{"formula": "FeGa4", "sg": "#123", "xc": "r2SCAN", "net moment [μB per atom]": 0.00}
{"formula": "Zn4PSeSBr", "sg": "I-4", "xc": "r2SCAN", "net moment [μB per atom]": 0.00}